Computed values

a-SiO₂ (4.1 OH/nm²), band of the bend of OH bonded to Si (the highest in wavenumber of 3 such; one mode per cell) at the reacting site before the step O-H* + SiMe3Cl → O-SiMe3* + HCl, 1.5 nm² cell by rev-vdW-DF2 (remark: such values missed their lab check in r2SCAN+rVV10; one small patch, and a learned potential made the glass) → harmonic wavenumber 1077 cm-1
ferroelectric orthorhombic zirconia, La substituting for Zr by DFT-r2SCAN → unpaired electrons (charge +1) 0.0, unpaired electrons (charge 0) 1, unpaired electrons (charge -1) 0.0